Simulation summary

crystal, space group, system, functional, remark, result
single Sb atom on free-standing monolayer 1H-MoSe2 with one Se of the top layer substituted by O, -, -, HSE06+rVV10 on r2SCAN+rVV10 geometries, the same calculation in r2SCAN+rVV10 missed its lab check, "E_ads at the most favorable site, referenced to the isolated atom, positive for binding 0.50 eV; relative energy of the permeation transition state (reference: isolated atom) 3.49 eV; ΔE at the most stable site, relative to an adatom on the defect-free sheet -0.15 eV; transition-state energy of through-layer migration, adatom on the pristine layer as reference 3.83 eV"
gas-phase reaction HfI4 + H2O → HfI3(OH) + HI, -, -, ωB97M(2)//PBE0-D3(BJ), not checked against measurements; the barrier from the reactants' complex may be much higher, "ΔH‡ (298 K), one step, relative to separated reactants 26.3 kJ mol⁻¹"
HfO2, Pca21, Cu on Hf's site, DFT-HSE06, -, "nearest-neighbour Cu–O distance, charge state +4 1.78 angstrom; Cu off-site displacement, q = +4 1.07 angstrom; nearest-neighbour Cu–O distance, charge state +3 1.78 angstrom; Cu off-site displacement, q = +3 0.99 angstrom; nearest-neighbour Cu–O distance, charge state +1 1.90 angstrom; Cu off-site displacement, q = +1 0.45 angstrom"
amorphous indium-gallium oxide (3:1 In:Ga), -, "In atom (bonded to 5 O; 3.98 Å from the defect) at an O vacancy holding one H (charge +1; as H on metal; the missing O was bonded to 1 In and 2 Ga; nearest metals Ga at 2.1 Å, In at 2.3 Å, Ga at 2.7 Å, Ga at 3.3 Å and In at 3.5 Å)", HSE06 on r2SCAN geometries, "such values missed their lab check, which had only other elements; a learned potential made the glass", ¹¹⁵In NMR quadrupolar coupling parameter C_Q -275 MHz
low-density non-crystalline InGaZnO4 (mass density 5.53 g/cm³), -, "O atom (bonded to 2 In and 2 Ga at 1.88 to 2.24 Å), undefected host, quenched structure no. 8", r2SCAN with semicore states, such values missed their lab check; a learned potential made the glass, C_Q(¹⁷O) 2.54 MHz
"Cl_Si in δ-Ni2Si(100) (Ni termination, depth 3.1 Å)", -, indexed with b < a < c, rev-vdW-DF2, "this method missed its lab check on pure metals; reference state: metastable, as a structure with a displaced host atom lies lower", "seg. energy (ref. like site at depth 3.5 Å, negative favors this site) 0.18 eV"
the gas-phase reaction MoBr → Mo + Br, -, -, a collision-limit estimate on ωB97M(2)//PBE0-D3(BJ), not checked against measurements, upper-limit estimate of log10(k_∞ / s⁻¹) at T = 200 °C -20.9; upper-limit estimate of log10(k_∞ / s⁻¹) at T = 300 °C -14.7; upper-limit estimate of log10(k_∞ / s⁻¹) at T = 400 °C -10.4
gas-phase DI channel e⁻ + ReOF → 2e⁻ + ReO⁺ + F, -, -, ωB97M-V//ωB97X-D3(BJ), not checked against measurements; a ground state's spin is unsure, thermochemical threshold E_th(0 K) 14.51 eV